Calculated properties

Compound	Space group	Theory	Result
Cr2CoRu	Immm	r²SCAN with spin–orbit coupling	magnetic anisotropy energy density 1.21 MJ/m³; MAE 0.13 meV per magnetic atom
C₇H₇ClN₂O₃	C2/c	r²SCAN+rVV10	per-atom electron population of the occupied N(2p) states 2.6; VBM-referenced center of mass of the occupied N 2p partial DOS -7.15 eV; per-atom electron population of the occupied Cl(3p) states 5.7; VBM-referenced center of mass of the occupied Cl 3p partial DOS -0.35 eV
Bi₃MnS₆	P2₁/m	DFT-HSE06	calculated Eg^dir 1.15 eV; calculated band gap in the presence of spin-orbit coupling 1.00 eV
La₃CrS₆	Pnnm	DFT-r2SCAN	Bader volume averaged over La sites 20.2 Å³; Bader volume averaged over Cr sites 10.5 Å³; Bader volume averaged over S sites 25.9 Å³
Y3Pd3Ag2	P63/mcm	DFT-r2SCAN	volume per atom 22 Å³ per atom
manganese tris(metaphosphate) (MnP₃O₉)	Cc	r²SCAN+U	conduction-band density-of-states effective mass 14 m0; effective density of states for electrons at T = 300 K 1.3e+21 cm⁻³; gap to the next-higher conduction band in the same spin channel 0.00 eV; energy separation to the opposite-spin conduction band minimum 2.18 eV; hole effective mass mh* 18 m0; valence-band density-of-states effective mass 12 m0
Zr₂InBi₂	P4/mbm	r²SCAN+rVV10	Bader volume averaged over Zr sites 17.0 Å³; Bader volume averaged over In sites 27.8 Å³; Bader volume averaged over Bi sites 31.9 Å³
LaFeCoB₂	I4̄m2	DFT-r2SCAN	5d-projected local density of states at the Fermi level per eV per lanthanum atom 0.34; 4f-projected local density of states at the Fermi level per eV per lanthanum atom 0.045; 3d-projected local density of states at the Fermi level per eV per iron atom 0.51; 3d-projected local density of states at the Fermi level per eV per cobalt atom 0.37; 2p-projected local density of states at the Fermi level per eV per boron atom 0.10
ordered Cs₀.₂₅Rb₀.₇₅I	Cmmm	r²SCAN+rVV10	c-axis hole effective mass 2.3 m0; hole effective mass along the a axis 2.4 m0; mh* along b 2.8 m0
ZnAl4S7	Pmn21	r²SCAN with spin–orbit coupling	r2SCAN Eg w/ SOC 3.55 eV
Y₆GaTe₅	C2/m	r²SCAN+rVV10	product of resistivity and electron mean free path along the least favourable axis 24.9 ×10⁻¹⁶ Ω m²
PtRu₂(NH₃)₁₀Cl₁₀	C2/m	r²SCAN+rVV10	elastic tensor component C11 29.6 GPa; elastic tensor component C12 13.5 GPa; elastic tensor component C13 12.9 GPa; elastic tensor component C22 32.9 GPa; elastic tensor component C23 15.1 GPa; elastic tensor component C33 41.3 GPa
MgNiSnO(PO₄)₂	Pnma	r²SCAN+U	Bader volume averaged over Mg sites 6.0 Å³; Bader volume averaged over Ni sites 9.2 Å³; Bader volume averaged over Sn sites 10.0 Å³; Bader volume averaged over P sites 2.8 Å³; Bader volume averaged over O sites 15.6 Å³
AcRh3Sn2	P6/mmm	DFT-r2SCAN	product of resistivity and electron mean free path along the least favourable axis 43.1 ×10⁻¹⁶ Ω m²
HfPSe	P4/nmm	r²SCAN+rVV10	Bader partial charge averaged over Hf sites 1.87 e; Bader partial charge averaged over P sites -0.79 e; Bader partial charge averaged over Se sites -1.08 e
AuSn4Sb5	I4/mmm	r²SCAN+rVV10	calculated band gap in the presence of spin-orbit coupling 0.00 eV
Li₄Rh₂TlIn	P4̄m2	DFT-r2SCAN	product of resistivity and electron mean free path along the least favourable axis 11.8 ×10⁻¹⁶ Ω m²
Ba₂PtSb₃	Fmmm	r²SCAN+rVV10	interband ε2 at 3 eV 9.8; interband ε2 at 5 eV 6.0
Sn₄OS₃	Pmn2₁	r²SCAN+rVV10	elastic tensor component C44 12.0 GPa; elastic tensor component C55 19.4 GPa; elastic tensor component C66 16.2 GPa
Ti4AlAsN2	P-6m2	DFT-r2SCAN	unsigned quadrupole coupling constant (QCC) of As 62.4 MHz; position of the highest-frequency peak in the arsenic NQR spectrum 31.2 MHz; EFG tensor eigenvalue Vzz for N -0.08 ×10²¹ V/m²; quadrupole asymmetry parameter for nitrogen 0.00; unsigned quadrupole coupling constant (QCC) of N 0.042 MHz; position of the highest-frequency peak in the nitrogen NQR spectrum 0.031 MHz
NiPd₃	Pm3̄m	DFT-r2SCAN	formation energy 0.0 eV/atom
Ba₂RhIrGa₆	C2/m	DFT-r2SCAN	interband ε2 at 3 eV 14; interband ε2 at 5 eV 6.4
Sr₄Tl₂N	I4₁/amd	DFT-r2SCAN	DOS at EF with SOC 0.46 per eV per atom
SnTaNbO₆	P3̄1c	DFT-r2SCAN	volume per atom 14 Å³ per atom